With DFT-r2SCAN, we obtain for BaSrCu3O5 in Amm2 (-3% biaxial strain in the (001) plane) (remark: doubtful: two programs disagree under PBEsol) a longest O bond length in the first coordination shell of 2.648 angstrom.
With DFT-HSE06, we obtain for Bi4Se3O4 in Amm2, orthorhombic (under biaxial strain of -2.4% in the (010) plane) a longest O bond length in the first coordination shell of 2.397 angstrom and a (010) out-of-plane strain of 1.911 %.